Nb adatom on free-standing graphene with a divacancy, relaxed adsorbed position, 70 atoms per periodic cell of the sheet / r²SCAN+rVV10 / φ on the metal-atom side: 4.06 eV
thermal atomic layer deposition of Ir on Ir(111) from Ir(acac)(CO)2 and HCHO, with the metal precursor dosed first, doses: 10 Pa for 2 s then 100 Pa for 10 s, with 5 s purges, acac: acetylacetonate / a mean-field microkinetic model on rev-vdW-DF2 (worse than guessing on published processes) (remark: this model missed its lab check; the model has no sink for the precursor's carbon, so any that stays limits growth; self-limited growth, with solid C favoured) / net per-cycle Ir growth at 300 °C: 3.2 atoms/nm²
transition state for the abstraction channel leading to IrCl2 + SiH3Cl in the gas-phase reaction of IrCl3 with SiH3, quartet path / ωB97X-D3(BJ) / bond-breaking Ir···Cl distance: 2.42 Å / Mayer bond index of the breaking Ir···Cl bond: 0.50 / bond-forming Si···Cl distance: 2.31 Å / Mayer's bond order for the nascent silicon-chlorine bond: 0.71
a-InGaZnO4 (cooling rate 3 K/ps), O atom (neighbours Ga at 1.86 Å (which has 5 O), In at 2.10 Å (5 O), In at 2.10 Å (5 O); 2.57 Å from the defect) at an O vacancy (charge 0; the missing O was bonded to 3 In and 1 Zn; nearest metals In at 1.4 Å, In at 2.0 Å, In at 2.7 Å, Zn at 2.7 Å and Ga at 3.1 Å) / r2SCAN (remark: such values missed their lab check; a learned potential made the glass; it may ionize in a larger cell) / C_Q (e²qQ/h) of ¹⁷O: 5.67 MHz / electric-field-gradient (EFG) asymmetry η: 0.18